DFT results

Calculations on Ca migration by the vacancy mechanism in Ca3GeSe4 [Pmm2] (charge: 2, path: the easiest) with HSE06 on a learned potential's paths yield a diffusion barrier of 1.26 eV.

Calculations on a neutral vacant Rh site in VRh [Cmmm, orthorhombic] (rhodium-rich environment) with DFT (r2SCAN) yield an unrelaxed defect formation energy of 3.35 eV and a variation of the total magnetic moment of 0.0 μB.

Calculations on Li on Mg's site in MgTa2O6 [Pbcn] (in the growth that favours it most) with r²SCAN with HSE06 band edges (remark: further charges may be stable) yield a ΔE_f(q = +1) with the Fermi energy at the VBM of 3.17 eV, a ΔE_f(q = 0) with the Fermi energy at the VBM of 2.47 eV and a ΔE_f(q = -1) with the Fermi energy at the VBM of 3.36 eV.

Calculations on Ca vacancy in Ca3BN3 [P4/mmm] (site 2h at 0.5 0.5 0.28, in the growth that favours it most) with r²SCAN with HSE06 band edges yield a ΔH_f (E_F = E_VBM + E_g/2) of 2.05 eV.

With r²SCAN+rVV10, we obtain for MnTc2O8 [C2/m, monoclinic] a hull distance of 2 meV/atom, an E_coh of 5.24 eV/atom and a calculated density of 4.05 g/cm3.

Calculations on the (101) surface of SnGe2Si [I-42d] (ending in Ge over Sn and, on the other side, ending in Sn over Ge) with DFT (r2SCAN) yield an average surface energy of 1.08 J m-2, an onset of empty surface states below the bulk CB edge of 0.51 eV and a mean tensile surface stress averaged over in-plane directions of 2.4 N/m.

With hybrid DFT (HSE06), we obtain for antisite Ga on the Ag sublattice in chalcopyrite AgGaTe2 (remark: further charges may be stable) a (2+/0) defect level above the top of the valence band of 0.75 eV and a (2+/0) defect level below the bottom of the conduction band of 0.53 eV.

Calculations on a neutral Ge vacancy in Ga2GeO5 [Pnnm] (Ge-rich) with DFT (r2SCAN) yield an E_f of 9.4 eV.

Calculations on the (001) surface of Cs2KRh(CN)6 [P2_1/c, monoclinic] (terminated by N over half a plane of Cs and C) with DFT (r2SCAN) yield a specific surface energy of 0.2 J m-2.

Calculations on a vacant O site in rhombohedral LaOF [R-3m, rhombohedral] with r²SCAN with HSE06 band edges (remark: further charges may be stable) yield an E_ZPL (hole capture, initial charge +1) of 3.50 eV, a d_FC (hole capture, initial charge state +1) of 1.15 eV, an avg. phonon energy (h⁺ capture at q = +1) of 39 meV, a Huang–Rhys factor S (lower bound, hole capture, q = +1) of 29.7, a classical nonradiative hole-trapping barrier (defect charge +1 before capture) of 1.19 eV and a peak photon energy emitted if hole capture by the +1 charge state is radiative of 2.34 eV.

Calculations on the (110) surface of Ag2Al2TeS3 [C2, monoclinic] (terminated by Ag over S, from the bulk band edges) with hybrid DFT (HSE06) yield an ionization potential (IP) of 6.4 eV.

With r²SCAN with HSE06 band edges, we obtain for antisite N on the O sublattice in ZnGaON [Pca2_1, orthorhombic] an emission FWHM at 300 K for electron capture in charge state 0 of 0.36 eV.

Calculations on a substitutional La impurity at the Ca site in orthorhombic CaGe2O5 with hybrid DFT (HSE06) yield a (+/0) defect level above the top of the valence band of 4.83 eV and a (+/0) defect level below the bottom of the conduction band of 0.04 eV.

With r²SCAN with HSE06 band edges, we obtain for a substitutional Mg impurity at the Ga site in SrGa2Si2O8 [C2/c, monoclinic] (crystallographic site 8f, atomic coordinates (0.13, 0.07, 0.88)) (remark: further charges may be stable) a (0/-) defect level above the top of the valence band of 2.07 eV and a (0/-) defect level below the bottom of the conduction band of 3.79 eV.

Calculations on the (110) surface of stannite Cu2MnSnSe4 [I-42m, tetragonal] (terminated by MnSnSe2 over Cu2Se2, from the bulk band edges) with DFT (r2SCAN) yield an electron affinity χ of 5.1 eV.

With DFT (r2SCAN), we obtain for the (10-10) surface of Y2PtSi3 [P6/mmm, hexagonal] (terminated by half a plane of Y over 2 Si) an electron work function of 3.0 eV.

Calculations on the (001) surface of Ni3PtSi2 [P4mm, tetragonal] (terminated by Pt over Si) with DFT (r2SCAN) yield an electron work function of 4.8 eV.

Calculations on a vacant Se site in BaB2Se6 [Cmce, orthorhombic] (at (x, y, z) = (0.21, 0.19, 0.59), Wyckoff 16g) with r²SCAN with HSE06 band edges (remark: further charges may be stable) yield a number of unpaired spins in charge state +1 of 1 and a number of unpaired spins in charge state 0 of 0.00.

With hybrid DFT (HSE06), we obtain for a pair made of a substitutional P impurity at the Si site and a substitutional P impurity at the Si site in hafnon (HfSiO4) a (2+/0) defect level above the top of the valence band of 5.46 eV, a (2+/0) defect level below the bottom of the conduction band of 1.78 eV, a (0/2-) defect level above the top of the valence band of 6.03 eV and a (0/2-) defect level below the bottom of the conduction band of 1.21 eV.

Calculations on antisite As on the Zn sublattice in LaZn3As3 [Pnma, orthorhombic] (Wyckoff position 4c at (0.05, 0.25, 0.77)) with hybrid DFT (HSE06) (remark: further charges may be stable) yield a (+/0) defect level above the top of the valence band of 0.44 eV and a (+/0) defect level below the bottom of the conduction band of 0.00 eV.

With DFT (r2SCAN), we obtain for the (001) surface of ZnRuO4 [P2/c, monoclinic] (terminated by O over O) a change in distance of the outermost O atoms from the slab midplane on relaxation of -0.21 Å.

With r²SCAN+rVV10, we obtain for the (100) surface of Ba2O [P4/nmm, tetragonal] (terminated by half a plane of Ba2O over Ba2O) an average surface stress (f_xx + f_yy)/2 (positive in tension) of 0.6 N/m.

With hybrid DFT (HSE06), we obtain for a pair made of a substitutional Al impurity at the Zr site and a substitutional La impurity at the Zr site in HfZrO4 [Pc, monoclinic] (compositionally ordered alloy) (remark: the host may rearrange around Al_Zr–La_Zr(0)) a (0/2-) defect level above the top of the valence band of 1.59 eV and a (0/2-) defect level below the bottom of the conduction band of 4.00 eV.

Calculations on the (110) surface of MgZn7Se8 [F-43m] (ending in Zn4Se4 over MgZn3Se4, from the bulk band edges) with DFT (r2SCAN) yield an electron affinity χ of 4.2 eV.